Computed values

At the r2SCAN+SOC level, Bi2O2S (I4/mmm) (remark: The undoped crystal's own electrons and holes change the coefficient by 10 μV/K or more up to 10¹⁹ per cm³ at 900 K, and the second set's often at heavier doping and lower temperature too. Those values hang on the gap, and on giving electrons and holes the same relaxation time. r2SCAN usually makes a gap too narrow. HSE06 gives these bands a gap of 1.27 eV) shows a undoped conductivity over relaxation time (a, 600 K) of 0.0030 ×10¹⁸ per Ω m s, a undoped conductivity over relaxation time (a, 900 K) of 0.10 ×10¹⁸ per Ω m s, a undoped conductivity over relaxation time (c, 600 K) of 0.00088 ×10¹⁸ per Ω m s and a undoped conductivity over relaxation time (c, 900 K) of 0.027 ×10¹⁸ per Ω m s.
According to r2SCAN+SOC, InCdAsS (R3m) (remark: The undoped crystal's own electrons and holes change the coefficient by 10 μV/K or more up to 10¹⁸ per cm³ at 600 K and up to 10¹⁹ at 900 K, and the second set's often at heavier doping and lower temperature too. Those values, of which some even have their sign reversed, hang on the gap, and on giving electrons and holes the same relaxation time. r2SCAN usually makes a gap too narrow. HSE06 gives these bands a gap of 0.80 eV) has a undoped conductivity over relaxation time (a, 300 K) of 0.00011 ×10¹⁸ per Ω m s, a undoped conductivity over relaxation time (a, 600 K) of 0.029 ×10¹⁸ per Ω m s, a undoped conductivity over relaxation time (a, 900 K) of 0.25 ×10¹⁸ per Ω m s, a undoped conductivity over relaxation time (c, 300 K) of 5.6e-05 ×10¹⁸ per Ω m s, a undoped conductivity over relaxation time (c, 600 K) of 0.018 ×10¹⁸ per Ω m s and a undoped conductivity over relaxation time (c, 900 K) of 0.16 ×10¹⁸ per Ω m s.
At the HSE06+SOC level, TlSe-type InGaTe2 (I4/mcm) shows a undoped conductivity over relaxation time (300 K) of 1.0 ×10¹⁸ per Ω m s, a undoped conductivity over relaxation time (600 K) of 3.4 ×10¹⁸ per Ω m s and a undoped conductivity over relaxation time (900 K) of 6.5 ×10¹⁸ per Ω m s.
At the r2SCAN+SOC level, ordered Cd0.5Zn0.5O (P-4m2) (remark: The undoped crystal's own electrons and holes change the coefficient by 10 μV/K or more up to 10¹⁹ per cm³ at 600 K and up to 10²⁰ at 900 K, and the second set's often at heavier doping and lower temperature too. Those values, of which some even have their sign reversed, hang on the gap, and on giving electrons and holes the same relaxation time. r2SCAN usually makes a gap too narrow. HSE06 gives these bands a gap of 1.44 eV) shows a undoped conductivity over relaxation time (300 K) of 0.0021 ×10¹⁸ per Ω m s, a undoped conductivity over relaxation time (600 K) of 0.19 ×10¹⁸ per Ω m s and a undoped conductivity over relaxation time (900 K) of 1.0 ×10¹⁸ per Ω m s.
According to r2SCAN+SOC, Sb2S3 (C2/m) (remark: The undoped crystal's own electrons and holes change the coefficient by 10 μV/K or more up to 10¹⁸ per cm³ at 900 K, and the second set's often at heavier doping and lower temperature too. Those values hang on the gap, and on giving electrons and holes the same relaxation time. r2SCAN usually makes a gap too narrow. HSE06 gives these bands a gap of 1.69 eV) has a undoped conductivity over relaxation time (900 K) of 0.0038 ×10¹⁸ per Ω m s.
According to HSE06+SOC, AgGeSiP3 (Cm) has a undoped conductivity over relaxation time (best conducting, 300 K) of 0.011 ×10¹⁸ per Ω m s, a undoped conductivity over relaxation time (best conducting, 600 K) of 0.77 ×10¹⁸ per Ω m s, a undoped conductivity over relaxation time (best conducting, 900 K) of 4.2 ×10¹⁸ per Ω m s, a undoped conductivity over relaxation time (second, 300 K) of 0.0031 ×10¹⁸ per Ω m s, a undoped conductivity over relaxation time (second, 600 K) of 0.16 ×10¹⁸ per Ω m s and a undoped conductivity over relaxation time (second, 900 K) of 0.70 ×10¹⁸ per Ω m s.
According to r2SCAN+SOC, CaYCuTe2Se (Cmcm) (remark: The undoped crystal's own electrons and holes change the coefficient by 10 μV/K or more up to 10¹⁹ per cm³ at 900 K, and the second set's often at heavier doping and lower temperature too. Those values hang on the gap, and on giving electrons and holes the same relaxation time. r2SCAN usually makes a gap too narrow. HSE06 gives these bands a gap of 1.01 eV) has a undoped conductivity over relaxation time (600 K) of 0.0042 ×10¹⁸ per Ω m s and a undoped conductivity over relaxation time (900 K) of 0.073 ×10¹⁸ per Ω m s.
According to r2SCAN+SOC, U2BaO7 (I41/amd) (remark: The holes are so heavy that they may hop rather than move in bands, which the calculation assumes) has a undoped conductivity over relaxation time (900 K) of 3.8e-05 ×10¹⁸ per Ω m s.